{"formula": "antiperovskite rubidium auride oxide", "case": "substitutional zinc on the gold site (Zn_Au), 1 in 7", "xc": "hybrid DFT (HSE06)", "calculated maximum bandgap in the neighbourhood of the Fermi energy [eV]": 0.851, "calculated energy of the lowest unoccupied state relative to the highest occupied state [eV]": 0.000}
{"formula": "MgCd2HgTe4", "sg": "Amm2", "case": "neutral Te vacancy (next to 2 Cd and 2 Mg), 32-atom cell", "xc": "hybrid DFT (HSE06)", "calculated maximum bandgap in the neighbourhood of the Fermi energy [eV]": 1.377, "calculated energy of the lowest unoccupied state relative to the highest occupied state [eV]": 1.377}
{"formula": "MgCdZnSe3", "sg": "P3m1", "case": "neutral selenium vacancy (V_Se) (next to 3 Cd and 1 Zn), 48-atom cell", "xc": "GAM", "calculated maximum bandgap in the neighbourhood of the Fermi energy [eV]": 1.326, "calculated energy of the lowest unoccupied state relative to the highest occupied state [eV]": 1.326}
{"formula": "SrCa2O3", "sg": "P-3m1", "case": "substitutional indium on the calcium site (In_Ca), 1 in 8", "xc": "N12-SX", "calculated maximum bandgap in the neighbourhood of the Fermi energy [eV]": 2.799, "calculated energy of the lowest unoccupied state relative to the highest occupied state [eV]": 0.680, "total spin magnetic moment of the cell [Bohr magnetons]": 0.999, "maximum site-projected spin moment [Bohr magnetons]": 0.374}
{"formula": "rutile TiO2", "sg": "P42/mnm", "measured": "band gap 3.0 eV (rutile)", "xc": "HISS", "calculated maximum bandgap in the neighbourhood of the Fermi energy [eV]": 4.195, "calculated energy of the lowest unoccupied state relative to the highest occupied state [eV]": 4.195}
{"formula": "K2AsHF6", "sg": "P1", "xc": "DD-r2SCANH", "calculated maximum bandgap in the neighbourhood of the Fermi energy [eV]": 9.993, "calculated energy of the lowest unoccupied state relative to the highest occupied state [eV]": 9.993}
{"formula": "LiCa2NSe", "sg": "P4/mmm", "case": "neutral Xe interstitial, 40-atom cell", "xc": "HSE12", "calculated maximum bandgap in the neighbourhood of the Fermi energy [eV]": 1.986, "calculated energy of the lowest unoccupied state relative to the highest occupied state [eV]": 1.986}
{"formula": "Cd3HgS3Se", "sg": "Amm2", "xc": "optB88-vdW", "calculated maximum bandgap in the neighbourhood of the Fermi energy [eV]": 0.256, "calculated energy of the lowest unoccupied state relative to the highest occupied state [eV]": 0.256}